Calculated properties

According to PBEsol ΔSCF on r2SCAN+rVV10 geometries, a surface Ta atom (bonded to 5 N, and to I of the adsorbate; 0.5 Å below the adsorbate-free surface's top heavy atom; one of 4 alike) beside intact adsorbed HfI4 on distorted form of the adsorbate-free c-TaN(100) surface (at a coverage of 0.65/nm²) (remark: its lab check passed, but had no case like this; the thin slab distorts; the surface is metastable, as it has a lower form; the slab is probably too thin, so it may be 0.4 eV off) has a Ta 4f7/2 relative binding energy (substrate line set to zero) of -0.21 eV.